According to PBE, the (100) surface of Na2BiSbO4 in C2 (11.8 Å film) has a conduction band minimum below the vacuum level of 3.9 eV.